First-principles data

r²SCAN gives PbGe5 in P-4m2, tetragonal a D(E) averaged from about 0.4 eV below to about 0.4 eV above E_F of 0.101 states/eV per atom.